First-principles data

We ran DFT-r2SCAN on cleavage along a (10-10) plane doped with Pd at Ta sites in hexagonal TaN [P-6m2, hexagonal] (WC-type, 1/4 Pd per primitive surface cell (2.95 per nm²), neutral, cleavage plane between layers spaced 1.70 Å, one side N-terminated, the other Ta-terminated) (remark: r2SCAN probably overstates the clean faces' magnetism) and found that its traction at a rigid opening displacement of 0.25 Å is 34.8 GPa, its traction at a rigid opening displacement of 0.45 Å is 42.6 GPa, its traction at a rigid opening displacement of 0.5 Å is 42.9 GPa, its traction at a rigid opening displacement of 0.65 Å is 41.1 GPa, its traction at a rigid opening displacement of 0.9 Å is 33.3 GPa and its traction at a rigid opening displacement of 1.4 Å is 10.2 GPa.
When P on C's site next to Sc on Si's site in 4H-SiC [P63mc] (4H polytype, charge +1, spin 1/2, on the quasi-cubic site of C and the quasi-cubic site of Si, about Cs symmetry, nucleus: Si with 4 C at 1.86 to 1.88 Å, 1.86 Å from the atom with the most spin, mean of 2 alike) is calculated with PBEsol on HSE06 geometries (remark: the isotropic part lacks core polarization), the isotropic hyperfine constant a(²⁹Si) is 15.7 MHz and the A_dip(²⁹Si) (A∥ = A_iso + 2A_dip) is 0.42 MHz.
We ran optB88-vdW//rev-vdW-DF2 on an adlayer of TiCp on Si/Ti-terminated C54-TiSi2(131) (axes a < b < c) (simulation cell of 1.84 nm² in the surface plane) (remark: not checked against measurements) and found that its ΔE_f per adsorbate at 3.8 nm^-2 vs. Ti(s), CH4(g), H2(g), mean is 3.68 eV, its ΔE_f per adsorbate at 4.3 nm^-2 vs. Ti(s), CH4(g), H2(g), mean is 3.99 eV and its ΔE_f per adsorbate at 5.4 nm^-2 vs. Ti(s), CH4(g), H2(g), mean is 4.47 eV.
When an O vacancy near the interface of SiO2 on Si3N4 (model 2) (a-SiO2 side, 0.6 Å from interface 1, site with 2 Si nearest neighbors) is calculated with TASK (remark: one site in one model; the same calculation in HSE06 missed its lab check), the thermodynamic transition level ε(+2/0) relative to the valence band maximum of amorphous Si3N4 is 0.41 eV and the thermodynamic transition level ε(0/-1) relative to the valence band maximum of amorphous Si3N4 is 3.12 eV.
When a 2-atom Cu cluster on α-cristobalite SiO2(101) with 4.9 single silanols per nm² (lowest form found, unreacted with the surface) is calculated with r²SCAN+rVV10 (remark: this method missed its lab check; the intact adatom is only metastable), the energy gain per atom on clustering of isolated adatoms (positive if clustering is favorable) is 1.08 eV and the reaction energy for cluster(N) → cluster(N−1) + isolated adatom, all adsorbed is 2.17 eV.
We ran DFT-r2SCAN on V_W–O_Se in 2H-WSe2 [P63/mmc, hexagonal] (2H polytype, at the measured lattice, charge -3, Cs symmetry, local vibrational mode: the 2nd highest of 4, an asymmetric W-O-W stretch) and found that its ν_harm(¹⁸O) − ν_harm(¹⁶O) for isotopic substitution of the defect O is -25.7 cm-1.
When the point defect C_O in monoclinic ZrO2 (O site in a shell of 3 Zr, mean radius 2.09 Å, charge states +4 and +3 with net moments of 0 μB and 1 μB respectively) is calculated with DFT-HSE06 (remark: it has rearranged away from the named sites), the total mass-weighted distortion ΔQ (+4/+3) is 2.32 amu^½ Å and the largest single-atom relaxation between charge states +4 and +3 is 0.20 Å.
When the reaction Si-O + NH3 → Si-NH2 + H-O of one molecule with one Si-O bond in TiSi2O6 in the amorphous state (one representative site, d(Si–O) = 1.61 Å, ∠Si–O–Si = 134°, attacked Si bound to 4 O, leaving O to 2 Si) is calculated with r²SCAN on r²SCAN+rVV10 geometries (remark: barely checked against measurements; a learned potential made the glass; other bonds change too; probably about 0.2 eV too low, to judge by coupled cluster on molecules; the search is unsure in glasses with a metal; includes the molecule's move from another atom, where it may react more easily; the attacked bond doesn't fully break), the activation energy relative to the molecule's lowest-energy state next to the bond is 2.79 eV.